Simulation summary

compound  system  method  remark  distance between Ag and its nearest neighbor Te in the 0 charge state [angstrom]  distance of the Ag atom from the lattice site, charge 0 [angstrom]  distance between Ag and its nearest neighbor Te in the -1 charge state [angstrom]  distance of the Ag atom from the lattice site, charge -1 [angstrom]  distance between Ag and its nearest neighbor Te in the -2 charge state [angstrom]  distance of the Ag atom from the lattice site, charge -2 [angstrom]
monoclinic As2Te3  As-site Ag (Ag_As), on the 4i site with 6 Te neighbours at a mean 2.87 Å  DD-RSH-CAM  this charge state isn't settled  2.76  0.15  2.73  0.27  2.84  0.14